Compound, Symmetry, System, Theory, Remark, Effective mass of electrons [m0]
ScGaO3, R32, -, LDA, -, 0.45
Na2Au4CdS4, Ibam, -, GGA-PBE, -, 0.36
CsRbTeI6, F-43m, -, GGA-PBEsol, -, 0.23
ordered Sn0.5Si0.5O2, P-3m1, -, GGA-PBE, -, 0.42
Li5PS4Cl2, Amm2, -1.5% uniaxial strain along [010], GGA-PBE, -, 1.23
SnGe7S2Se6, Pm, "+1.6% biaxial strain in the (001) plane, other dimensions held", rev-vdW-DF2, doubtful, 0.27
PbVO3, P4mm, (001)-plane biaxial strain: +1.5%, r²SCAN, doubtful, 3.45
Al2NbSbO8, Cm, -, r2SCAN+D3(BJ), -, 0.63
MoAsF, R3m, "+2.25% [1-100] uniaxial strain, lateral dimensions fixed", rVV10, doubtful, 1.16
thortveitite-type Mg2As2O7, -, -, LDA, -, 0.39
Ga2Al2PAs3, Cm, -, PBE+D4, -, 0.09
BiSbSeTe2, R3m, -, r2SCAN+D3(BJ), -, 0.10
HgZn4S4Se, R3m, -, GGA-PBEsol, -, 0.12
Li4OS, P-43m, -, GGA-PBEsol, -, 0.43
Sc2TeO6, R-3, -, GGA-PBEsol, -, 0.82
ordered AlP0.75Sb0.25, Cm, "+3.6% shear, axes [010] and [001]", GGA-PBEsol, -, 0.32